We ran DFT-r2SCAN on MgMnMo2O8 [P2] (+0.5% biaxial strain in the (010) plane) and found that its effective mass of electrons is 1.49 m_e.

We ran DFT-PBEsol on LaScAl2O6 [P4/mmm] (+2.25% shear strain between [100] and [001]) (remark: doubtful: the result may have an error that comes from the set-up or the analysis) and found that its effective mass of electrons is 0.72 m_e.

We ran DFT-HSE06 on Rb2PdH6 [Fm-3m] and found that its effective mass of electrons is 0.68 m_e.

When CH7F5N6O2S [P-1] (at 3 GPa) is calculated with rVV10, the effective mass of electrons is 3.45 m_e.

When CaSn2Se3 [Immm] is calculated with DFT-PBEsol, the effective mass of electrons is 0.16 m_e.

We ran HSE06+D3 on C10H4Cl2N4Te4 [P21/c] (remark: doubtful) and found that its effective mass of electrons is 0.67 m_e.

We ran DFT-r2SCAN on BiSbOSe2 [Cmc21] (on the lattice of BiSbOS2) and found that its effective mass of electrons is 0.30 m_e.

When Ga4Al3As7 [R3] (at 2 GPa) is calculated with DFT-r2SCAN, the effective mass of electrons is 0.35 m_e.

We ran DFT-PBEsol on Ca3V2O8 [C2] and found that its effective mass of electrons is 2.30 m_e.

When lanthanum lutetium oxide [R-3c] is calculated with WC, the effective mass of electrons is 0.59 m_e.

We ran DFT-HSE06 on LaAlF6 [Fm-3m] (-2% uniaxial strain along [110]) and found that its effective mass of electrons is 0.64 m_e.

We ran rVV10 on C5H5ClIAs [P21/m] (at 2 GPa) (remark: doubtful) and found that its effective mass of electrons is 1.44 m_e.

When C20H19NO4 [P-1] (-1.2% biaxial strain in the (010) plane) is calculated with r2SCAN+D3(BJ) (remark: doubtful), the effective mass of electrons is 6.87 m_e.

We ran rev-vdW-DF2 on C18H14O2S2 [P-1] (at 4 GPa) (remark: doubtful) and found that its effective mass of electrons is 0.90 m_e.

When Ca2HfGeO6 [I4/m] is calculated with DFT (LDA), the effective mass of electrons is 0.55 m_e.

When Sr2Cu2CdO2Se2 [I4/mmm] is calculated with DFT-r2SCAN, the effective mass of electrons is 0.17 m_e.

When C10H6Te2 [P-1] (-2.4% biaxial strain in the (001) plane) is calculated with r2SCAN+D4+SOC, the effective mass of electrons is 1.71 m_e.

When C6H4ClNO [P21] (+2% biaxial strain in the (100) plane, other dimensions held) is calculated with mTASK (remark: doubtful), the effective mass of electrons is 5.32 m_e.

We ran HSE06+D3 on SnH3Cl [Cmc21] and found that its effective mass of electrons is 0.50 m_e.

We ran DFT-r2SCAN on Li2InBS4 [Ama2] and found that its effective mass of electrons is 0.23 m_e.

When ordered Si0.5Ge0.4Sn0.1 [Imm2] is calculated with DFT-r2SCAN (remark: doubtful: the gap is so narrow that the bands may be inverted), the effective mass of electrons is 0.27 m_e.

We ran revTPSS on ZnSnO2 [Pmmn] and found that its effective mass of electrons is 0.16 m_e.

When Mg2PbSe2Te [Cmc21] (on the lattice of Mg2CdSe2Te) is calculated with DFT-PBEsol, the effective mass of electrons is 0.49 m_e.

When Rb2PbCl4 [C2/m] is calculated with DFT-r2SCAN (remark: doubtful), the effective mass of electrons is 0.81 m_e.